First-principles data

[DFT (r2SCAN)] SnO2 (P42/mnm) with Mo on 6.25% of the Sn sites (1.7×10²¹ cm⁻³), periodic array of neutral dopants, at the undoped r2SCAN lattice, no spin-orbit coupling (remark: not checked against measurements; dopant states pin the Fermi level, so the carrier count is an estimate): mean energy of the second-lowest majority-spin Mo d level in the conduction band (above the valence band edge) = 2.89 eV, bottom of the second-lowest majority-spin Mo d level in the conduction band (above the valence band edge) = 2.87 eV, top of the second-lowest majority-spin Mo d level in the conduction band (above the valence band edge) = 2.94 eV, filling of the second-lowest majority-spin Mo d level in the conduction band = 0.0 %, share on Mo of the second-lowest majority-spin Mo d level in the conduction band = 76 %